| Compound | Symmetry | Case | Functional | Remark | Static permittivity | lab value |
|---|---|---|---|---|---|---|
| SrBiSbSnO6 | R3 | - | r2SCAN | - | 11.1 | - |
| KLuSe2 | P-3m1 | -2% biaxial strain in the (10-10) plane | r2SCAN | - | 11.0 | - |
| KInC2O6 | R-3 | +1.6% biaxial strain in the (0001) plane, other dimensions held | PBEsol | - | 7.5 | - |
| K5RbOTe2 | I4mm | - | PBEsol | - | 10.4 | - |
| Ba2GaNbO6 | Fm-3m | - | r²SCAN+D3(BJ)-ATM | - | 31.1 | - |
| CsPb2F5 | I4/mmm | -1.6% uniaxial strain along [100] | PBEsol | - | 16.9 | - |
| Sc2ZnGeO6 | R3 | +1.8% shear strain between [11-20] and [1-100] | PBEsol | - | 19.4 | - |
| Fr2AsCl5 | I4mm | -0.75% biaxial strain in the (001) plane | r2SCAN | - | 6.7 | - |
| Mg3V2O8 (magnesium orthovanadate) | Cmce | +1% biaxial strain in the (001) plane, other dimensions held | r2SCAN | - | 9.4 | unstrained Mg3V2O8 (Cmce): static permittivity = 9.4 (ceramic, microwave frequency) |
| MgAlAsO | Pca2_1 | - | PBEsol | doubtful | 13.2 | - |
| SiS2 (silicon disulfide) | P3_221 | at 3 GPa | PBEsol | - | 9.8 | - |
| Ba2GeO4 (barium orthogermanate) | Fddd | - | r2SCAN | - | 10.4 | - |